DFT results

Within HSE06-D3(BJ)//r2SCAN+rVV10, the reaction OH* + EtOH → OEt* + H2O (surface group's replacement) on α-cristobalite SiO2(101) with 4.9 single silanols per nm² (1.63 nm² cell) is found to have a calculated gap of the thin slab with its surface states (before the step) of 7.75 eV, a highest occupied level of the slab (before the step, relative to vacuum) of -9.19 eV, a lowest unoccupied level of the slab (before the step, relative to vacuum) of -1.44 eV, a calculated gap of the thin slab with its surface states (at the transition state) of 7.42 eV, a calculated gap of the thin slab with its surface states (after the step, with any gaseous product gone) of 7.27 eV and a highest occupied level of the slab (after the step, with any gaseous product gone, relative to vacuum) of -8.44 eV.

The etch step (*N)2(*NH)SiF + HF(g) → (*N)(*NH)SiF2 + *NH (HF breaking the Si-N back bond (to *N)) on (0001)-oriented β-Si₃N₄ capped with F and NH at respective areal densities of 6.0 and 6.0 per nm² (1.50 nm² surface cell) was studied in HSE06-D3(BJ)//r2SCAN+rVV10 (remark: one edge is a state of the slab's back; the product has a lower form), where its calculated gap of the thin slab with its surface states (with the products adsorbed) equals 5.01 eV.